Calculated properties

Br6Rb2W (Fm-3m) by DFT-PBEsol => average DOS within approximately ±0.2 eV of the Fermi level 1.092 states/eV per atom
AlNi3 (Cmmm) by DFT-HSE06 => average DOS within approximately ±0.2 eV of the Fermi level 0.424 states/eV per atom, Voigt–Reuss–Hill shear modulus 72.02 GPa, modulus of elasticity (Hill average) 192.0 GPa, total energy with respect to the Pm-3m structure 170.0 meV atom⁻¹, polycrystalline Poisson's ratio ν (Hill average) 0.333, longitudinal acoustic velocity (polycrystalline average) 6.132 km s⁻¹; vs measured: AlNi3 (L1_2, Pm-3m): shear modulus = 77.3 GPa, Poisson's ratio = 0.3; AlNi3 (Pm-3m): Young's modulus = 200 GPa